Simulation summary

Crystal  Symmetry  System  Functional  Maximum first-shell bond length around niobium [Å]  Mean transverse strain ε_trans [%]
TaNbMoP3  Amm2  uniaxial [100] strain of -2%  DFT (r2SCAN)  2.522  0.746